First-principles data

wurtzite AlN (P6₃mc, no. 186), Sc incorporated on the Al sublattice neighboring B incorporated on the Al sublattice, charge +1, spin 1/2, about Cs symmetry, nucleus: B with 3 N at 1.48 to 1.53 Å, part of the defect, 2.77 Å from the atom with the most spin by HSE06 → e²qQ/h for ¹¹B 3.65 MHz, EFG asymmetry (Vxx − Vyy)/Vzz 0.07, Voronoi atomic spin population ρ 0.001 electrons, PAW-sphere p spin population of the atom -0.004 electrons
amorphous Al2SiO5, reaction Al-O + H2 → Al-H + H-O of one molecule with one Al-O bond, at one 1.7 Å bond picked for a low transition state and for a low product, with the attacked Al bonded to 4 O, and the leaving O to 2 Al at an angle of 126° to the bond by r2SCAN+rVV10 (remark: barely checked against measurements; a learned potential made the glass; other bonds change too; probably about 0.2 eV too low, to judge by coupled cluster on molecules; the search is unsure in glasses with a metal; the attacked bond doesn't fully break) → saddle-point energy (isolated molecule + pristine glass taken as zero) 0.74 eV, activation energy Ea from the lowest-energy pre-reaction state at the bond 0.79 eV
α-CaF₂, O incorporated on the F sublattice, M_tot = 1 μ_B at q = +2, M_tot = 0 μ_B at q = +1 by r²SCAN (remark: one charge would lose its carrier to a band; such values missed their lab check) → effective vibrational energy ħΩ of the charge +2 state along the +2/+1 configuration coordinate 27 meV, Franck–Condon shift dFC in charge state +1, from the geometry of charge state +2 2.29 eV, electron–phonon coupling strength (Huang–Rhys factor) in charge state +1, from the geometry of charge state +2 68, effective vibrational energy ħΩ of the charge +1 state along the +2/+1 configuration coordinate 30 meV, FWHM at 0 K of the luminescence from electron capture by a centre of charge +2 0.74 eV
ruthenium-containing [11̄0] symmetric tilt boundary Σ11(113) in bcc molybdenum, solute coverage of 1.01 nm⁻² by r²SCAN (remark: this method missed its lab check) → ΔE_seg of the lowest-energy segregation site vs. the most stable bulk Mo site (negative = favourable) -1.11 eV